Calculated properties

VBO4 (space group Pnma) by r2SCAN+rVV10 -> mass per unit volume 2.87 g cm⁻³, formation energy ΔEcp relative to the most competing phases 47 meV/atom, cohesion energy 6.26 eV/atom
ordered Zn2Ge0.75Si0.25O4 (space group P-4) by DFT (r2SCAN) -> mass per unit volume 5.13 g cm⁻³, formation energy ΔEcp relative to the most competing phases 18 meV/atom, cohesion energy 4.49 eV/atom